[HSE06 hybrid DFT] bixbyite yttrium oxide, complex of F replacing O and Hf replacing Y, charge -1, spin 1/2, on the Y site with 6 O at a mean 2.28 Å, about C1 symmetry, nucleus: Y with 6 O at 2.23 to 2.36 Å, 3.76 Å from the atom with the most spin (remark: hardly checked against measurements for such a metal; the orbital term is left out, and may be large; the isotropic part lacks core polarization): ⁸⁹Y isotropic hyperfine coupling constant = -17.7 MHz, anisotropic ⁸⁹Y hyperfine parameter b (A∥ = a + 2b) = -2.49 MHz